Calculated properties

With PBEsol ΔSCF on r2SCAN+rVV10 geometries, we obtain for a surface Hf atom (bonded to 6 O, and to N of the adsorbate; 1.4 Å below the adsorbate-free surface's top heavy atom) beside intact adsorbed HfCp(NMe2)3 on HfO₂ (amorphous, 6.7 surface OH per nm²) (coverage 0.84 per nm²) (remark: its lab check passed, but had no case like this; one small patch, and a learned potential made the glass; at best metastable, as a reacted form is lower; a bond of the surface opens; less sure for a transition metal in a compound) a Hf 4f7/2 CLS relative to the substrate component of 0.43 eV.